Crystal & Space group & Method & Result \\
\hline
Al4 Ni1 Rh3 & P4/mmm, No. 123 & SevenNet-0 (machine-learned potential) & C$_{44}$ 52.13 GPa; Voigt-Reuss-Hill Poisson ratio ν$_{VRH}$ 0.405; longitudinal sound speed in the polycrystalline material 5.491 km s⁻¹; polycrystalline shear wave velocity 2.193 km s⁻¹; θ$_D$ from the mean sound velocity 312.8 K \\
Al1 In3 N1 Sb3 & P3m1, No. 156 & MACE-MPA-0 (machine-learned potential) & C$_{44}$ 11.95 GPa; Voigt-Reuss-Hill Poisson ratio ν$_{VRH}$ 0.445; calculated Vickers hardness (empirical relation) 0.804 GPa; longitudinal sound speed in the polycrystalline material 3.173 km s⁻¹; polycrystalline shear wave velocity 0.999 km s⁻¹; θ$_D$ from the mean sound velocity 110.0 K \\
Ir1 Os3 Ta12 & I4/mmm, No. 139 & MACE-MPA-0 (machine-learned potential) & C$_{44}$ 98.58 GPa; Voigt-Reuss-Hill Poisson ratio ν$_{VRH}$ 0.359; longitudinal sound speed in the polycrystalline material 4.806 km s⁻¹; polycrystalline shear wave velocity 2.254 km s⁻¹; θ$_D$ from the mean sound velocity 292.7 K \\
Re3 Si1 & Fm$\bar{3}$m, No. 225 & HSE06 hybrid DFT & C$_{44}$ 64.21 GPa; Voigt-Reuss-Hill Poisson ratio ν$_{VRH}$ 0.411; longitudinal sound speed in the polycrystalline material 5.009 km s⁻¹; polycrystalline shear wave velocity 1.947 km s⁻¹; θ$_D$ from the mean sound velocity 273.4 K \\